Formula	Space group	Theory	Result
Li$_2$ZrS$_3$	C2/m	r2SCAN	ρ 3.09 g/cm3; energy above the convex hull of competing phases -49 meV atom⁻¹; cohesive energy E$_c$ 4.68 eV per atom
pilsenite (Bi$_4$Te$_3$)	-	rev-vdW-DF2	formation energy from the elements -0.2 eV per atom
In5Ga2	Ibam	r2SCAN	⟨ε$_2$^inter⟩ (λ = 800–2500 nm) 109.7; mean absorption cross section per unit volume of a small sphere in water at wavelengths from 700 to 1350 nm 0.9 μm² per μm³; mean absorption cross section per unit volume of a small sphere in water at wavelengths from 400 to 700 nm 3.7 μm² per μm³
Tl$_3$BiO$_3$	P2$_1$3	HSE06 with spin-orbit coupling	ΔE$_g$ (smallest vertical gap minus band gap, HSE06 with SOC) 0.03 eV; spin–orbit lowering of the HSE06 gap E$_g$ 0.10 eV